Computed values

C vacancy near the interface of SiO$_{2}$ on the polar faces of 4H-SiC (model 3), SiC side of interface 1 between Si-face 4H-SiC(0001) and SiO$_{2}$, depth 1.2 Å, site with bonds to 4 Si by r2SCAN (remark: one site in one model; not converged with the cell's size; the same calculation in HSE06 missed its lab check) → effective correlation energy U (charge -1) 0.17 eV
Si(100)-(2×1) surface with one NH$_{2}$ and one H per dimer (all NH$_{2}$ on the same side of the dimer row), etch step (*Si)2(*SiH)Si(NH2) + HCl(g) → (*Si)2SiCl(NH2) + *SiH2 (HCl breaking the Si-Si dimer bond), cell area 1.18 nm² by transition-state theory on HSE06-D3(BJ)//r2SCAN+rVV10 with a ωB97M-V cluster correction (remark: r2SCAN+rVV10 missed its lab check on barriers; a higher saddle may lie on the way; a proton is already shared or passed in the adsorbed state) → log10 of the rate constant of crossing the barrier in s⁻¹ (from the adsorbed state, 25 °C) -11.8, log10 of the rate constant of crossing the barrier in s⁻¹ (from the adsorbed state, 250 °C) -0.9, log10 of the rate constant of crossing the barrier in s⁻¹ (from the adsorbed state, 600 °C) 5.0
niobium trialuminide (NbAl$_{3}$) (#139), sodium diffusion via vacancies, Al-substitutional, in a pair with V_Al, rich limits at Δμ$_{i}$ = 0 or zero vacancy formation energy, whichever is reached first, without other compounds by PBEsol on r2SCAN geometries (remark: the same calculation in r2SCAN missed its lab check; an upper bound; diffusion in real samples may be far faster) → activation energy of diffusion with equilibrium vacancies (Nb-rich) 3.03 eV, activation energy of diffusion with equilibrium vacancies (Al-rich) 3.59 eV
amorphous ternary oxide containing gallium and zinc in a mole ratio of 5 to 1, O atom (bonded to 2 Ga; to 3 Ga without the defect; 2.06 Å from the defect) at an O vacancy (charge +2; the missing O was bonded to 4 Ga; nearest metals Ga at 2.0 Å, Ga at 2.1 Å, Ga at 2.3 Å, Ga at 2.4 Å and Ga at 3.6 Å) by HSE06 on r2SCAN geometries (remark: such values missed their lab check; a learned potential made the glass) → quadrupole coupling C_Q of ¹⁷O -5.94 MHz
•N≡Ga3 dangling bond with the N replaced by S, near the interface of Si$_{3}$N$_{4}$ on polar-face GaN, 1.0 Å inside GaN from interface 2, Si$_{3}$N$_{4}$/GaN on the (000$\bar{1}$) N face by HSE06 (remark: one site in one model) → net spin moment (charge state +1) 1 μB, length of the S atom's shortest bond, to Ga (charge state +1) 2.224 Å, intrinsic atomic orbital (IAO) charge of the S atom (charge state +1) -0.13 e, largest Hirshfeld spin of one atom, on N (charge state +1) 0.70 μB
amorphous phosphosilicate with a 1:8 phosphorus-to-silicon atom ratio (represented by Si$_{32}$P$_{4}$O$_{74}$), reaction P=O + HCl → P(Cl)-OH of one molecule with one P=O bond, at one 1.45 Å bond chosen for a low-energy saddle point, where the P under attack has 4 O neighbours and the O of the double bond has 1 P by r2SCAN+rVV10 (remark: not checked against measurements; the glass is a bond-switching model) → energy of the molecule beside the bond before it reacts (relative to the free gas and the empty glass) -0.39 eV
pristine Al(111), ordered monolayer of the carboxylic acid C13H26O2 (R-COOH → RCOO* + ½ H2, R = dodecyl), surface density 4.15 molecules per nm², 2 in each cell by rev-vdW-DF2 (remark: not checked against measurements) → work function of the uncoated surface 4.23 eV
5-fold site on the FeF$_{3}$(01$\bar{1}$2) surface, reaction Fe* + 3 F* + CH4(g) → Fe vacancy + FeF2(CH3)(g) + HF(g) at a top Fe atom (originally bonded to 5 F), 1.33 nm² supercell by RPBE//r2SCAN+rVV10 (remark: r2SCAN+rVV10 missed its lab check on which materials etch) → overall reaction energy per atom removed 3.44 eV
amorphous multicomponent oxide with In, Ga and Zn cations in a mole ratio of 1:3:6, Zn atom (neighbours O at 1.88, 1.97 and 2.10 Å; H at 1.64 Å; nearest metal Zn at 2.64 Å; 1.61 Å from the defect) at an O vacancy holding one H (charge +1; as H on metal; the missing O was bonded to 1 Ga and 3 Zn; nearest metals Zn at 1.6 Å, Ga at 2.3 Å, Zn at 2.5 Å, Ga at 3.0 Å and Zn at 3.2 Å) by HSE06 on r2SCAN geometries (remark: such values missed their lab check; a learned potential made the glass) → quadrupole coupling C_Q of ⁶⁷Zn 35.6 MHz, field-gradient asymmetry η 0.59
GaAlAs$_{2}$ in the P-4m2 structure with 3.12% substitution of Ga by Be (3.4×10²⁰ cm⁻³), ordered alloy, periodic dopants in charge state q = 0, undoped lattice parameters from r2SCAN, w/o SOC by TASK on r2SCAN geometries (remark: the same calculation in HSE06 missed its lab check) → optical effective mass (undoped host with as many holes in rigid bands) 0.464 m_e, unscreened plasma energy (undoped host with as many holes in rigid bands) 1.01 eV
periclase (magnesium monoxide), point defect Ti$_{\mathrm{Mg}}$, total magnetic moment 1 μB for q = +1 and 2 μB for q = 0 by r2SCAN (remark: the carrier changes its orbital on the way; from an extrapolated curve; such barriers missed their lab check, and real ones can be far lower) → classical capture barrier from the configuration-coordinate curves (electron capture at charge +1) 0.01 eV, classical capture barrier from the configuration-coordinate curves (hole capture at charge 0) 1.76 eV
hafnium zirconate (HfZrO$_{4}$) (#7), point defect Au$_{\mathrm{Hf}}$, total magnetic moment 1 μB for q = -2 and 0 μB for q = -3 by r2SCAN (remark: it has rearranged away from the named sites; one vibration describes it poorly; such values missed their lab check) → Huang Rhys factor (charge -2, from the geometry of charge -3) 81, effective phonon energy (charge -2, along the -2/-3 configuration coordinate) 17 meV, Huang Rhys factor (charge -3, from the geometry of charge -2) 64, effective phonon energy (charge -3, along the -2/-3 configuration coordinate) 17 meV, emission width at 0 K (electron capture at charge -2) 0.38 eV
Sb at the Σ9 (114)[1-10] symmetric tilt grain boundary in bcc Mo, one solute atom per 0.84 nm² by r2SCAN (remark: only its sign was checked against measurements) → Rice-Wang change in the work of separation per solute atom (negative if embrittling) (solute left where the cleavage finds it) -1.67 eV, change in the work of separation per area (solute left where the cleavage finds it) -0.32 J/m²
TaN (Fm-3m), free-standing 1.09 nm thick (110) film, 7 atomic layers by RPBE on rescaled r2SCAN geometries (remark: this method missed its lab check on elements' work functions) → work function 4.05 eV
amorphous SiO$_{2}$ surface carrying 4.1 × 10¹⁴ OH/cm², band of the O-H stretch of OH bonded to Si (2 modes per cell) at the reacting site before the step O-H* + SiMe3(OEt) → O-SiMe2(OEt)* + CH4, 1.5 nm² surface cell by PBEsol (remark: such values missed their lab check in r2SCAN+rVV10; one small patch, and a learned potential made the glass) → harmonic wavenumber (intensity-weighted mean) 3743 cm-1
α-gallium mononitride, (As$_{\mathrm{N}}$–Zn$_{\mathrm{Ga}}$) defect complex, charge 0, spin 1/2, about Cs symmetry, nucleus: Zn with 3 N at 1.96 Å and 1 As at 2.37 Å, part of the defect, 2.37 Å from the atom with the most spin by DD-PBE0 on HSE06 geometries (remark: the isotropic part lacks core polarization) → isotropic ⁶⁷Zn hyperfine coupling a -30.7 MHz, axial ⁶⁷Zn hyperfine coupling b (A∥ = a + 2b) 12.2 MHz